Simulation summary

GeTiTe3, sheet | GGA-PBEsol | density of states within about 0.4 eV of the Fermi energy 0.641 states/eV per atom
ZrPtNi3Pd (R3m) | GGA-PBEsol | density of states within about 0.4 eV of the Fermi energy 1.076 states/eV per atom | arithmetic mean of the Voigt and Reuss shear moduli 96.59 GPa | Hill Young's modulus EH 252.7 GPa | highest Γ-point phonon frequency of the simulation cell 376.7 1/cm | νH 0.308 | longitudinal wave speed cL in a polycrystal 5.437 km/s
TaMoN (P4/nmm), substitutional Ag on the Mo site (Ag_Mo), doped with 12.5% silver | HSE | density of states within about 0.4 eV of the Fermi energy 0.290 states/eV per atom
Au3Ag6In2 (C2/m) | HSE12s | density of states within about 0.4 eV of the Fermi energy 0.235 states/eV per atom
ScMnPt2 (P4/mmm), substitutional Mo on the Mn site (Mo_Mn), 1 out of 8 | r²SCAN | density of states within about 0.4 eV of the Fermi energy 0.341 states/eV per atom | spin polarization P close to the Fermi level -54.68 % | max. atomic spin moment ms 4.158 μB
CsCo2Se2 (I4/mmm), substitutional I on the Se site (I_Se), 1 out of 10 | r²SCAN | density of states within about 0.4 eV of the Fermi energy 0.258 states/eV per atom | spin polarization P close to the Fermi level -84.26 % | net μ_spin per cell 24 μB | max. atomic spin moment ms 2.218 μB
molybdenum mononitride (P31c), substitutional As on the Mo site (As_Mo) (site 1 of 2), 1 out of 24 | DFT-LDA | density of states within about 0.4 eV of the Fermi energy 0.411 states/eV per atom
Nb3W2Mo4 (P-3m1), Ag substituting for Mo (next to 4 Nb and 4 W), 1 in 16 | r²SCAN | density of states within about 0.4 eV of the Fermi energy 0.552 states/eV per atom
Ta3W3B4 (Cm), substitutional Cl on the B site (Cl_B) (site 1 of 3), 1 out of 12 | r²SCAN | density of states within about 0.4 eV of the Fermi energy 0.365 states/eV per atom
Cu6NbWTe8 (P-4m2), neutral Cu vacancy (V_Cu) (site 2 of 3), calculated in a cell of 32 atoms | BEEF-vdW | density of states within about 0.4 eV of the Fermi energy 0.448 states/eV per atom
cubic Laves phase YbIr2, neutral Yb vacancy (V_Yb), calculated in a cell of 24 atoms | r²SCAN (remark: doubtful: the average over energy may be far from the value at the Fermi level itself, and can even change the other way) | density of states within about 0.4 eV of the Fermi energy 0.984 states/eV per atom
Ti6FeCo (C2/m) | GGA-PBEsol | density of states within about 0.4 eV of the Fermi energy 1.145 states/eV per atom | mixing enthalpy with respect to Immm Ti3Fe and Immm Ti3Co 2.310 meV per atom
HfMoGe (Pnma) | rev-vdW-DF2 | density of states within about 0.4 eV of the Fermi energy 0.464 states/eV per atom
Y8Ge5Sn (I-4) | GGA-PBEsol | density of states within about 0.4 eV of the Fermi energy 0.439 states/eV per atom | arithmetic mean of the Voigt and Reuss shear moduli 43.77 GPa | Hill Young's modulus EH 109.0 GPa | elastic tensor component C11 150.3 GPa | elastic tensor component C12 29.78 GPa | elastic tensor component C13 31.02 GPa
Y4Ni2InSn4 (P-1), neutral Sn vacancy (V_Sn) (3-fold site), calculated in a cell of 33 atoms | HSE | density of states within about 0.4 eV of the Fermi energy 0.349 states/eV per atom
Sc4Ru2NiGa (R-3m) | DFT-LDA | density of states within about 0.4 eV of the Fermi energy 0.569 states/eV per atom